Computed values

Q: What does DFT-HSE06 give for the (100) AuAsTe surface (P2₁/c) (12.3 Å thick) (remark: doubtful: it includes the strain energy of another functional's geometry)?
A: The specific surface energy is 0.32 J/m^2.